First-principles data

formula & case & theory & remark & quadrupole coupling C_Q of ⁶⁷Zn [MHz] & field-gradient asymmetry η \\
\hline
amorphous InGaZnO4 cooled from the melt at 270 K/ps & Zn atom (bonded to 3 O; to 4 O without the defect; 2.72 Å from the defect) at interstitial H (charge -1; as a hydroxyl; nearest metals Ga at 2.4 Å, In at 2.5 Å, Zn at 2.6 Å, In at 2.7 Å and Zn at 2.7 Å) & DFT (r2SCAN) & such values missed their lab check; a learned potential made the glass; it may ionize in a larger cell; metals trap two of the electrons, and in HSE06 such forms are almost never as stable as charge +1; includes a lasting rearrangement of the glass & -18.5 & 0.53 \\